Mg3Ga (R-3m), (0001) surface, 9.9 Å film by hybrid DFT (HSE06) => calculated VBM–CBM gap 0.0 eV
aluminium nitride (AlN) (P42/mnm) by hybrid DFT (HSE06) => calculated VBM–CBM gap 5.2 eV [measured: AlN (P63mc): band gap = 6.02 eV (298 K, direct)]